Simulation summary

According to DD-PBE0 on HSE06 geometries, the Mn_{Si} defect in 4H-silicon carbide (P63mc) (4H stacking, Q = -1 e, electron spin 2, quasi-cubic (k) Si position, symmetry ≈ Cs) has a combined contribution of all carbon atoms to the net spin magnetisation of 0.06 electrons, a combined contribution of all manganese atoms to the net spin magnetisation of 3.69 electrons and a combined contribution of all silicon atoms to the net spin magnetisation of 0.25 electrons.